HfCo₂CSi (Cmcm); PBEsol+U; N(E) within ~0.4 eV of EF: 0.675 states/eV per atom
HfZrRuRh (F-43m), neutral Hf-on-Zr antisite, 32-atom cell; HSE06; N(E) within ~0.4 eV of EF: 0.642 states/eV per atom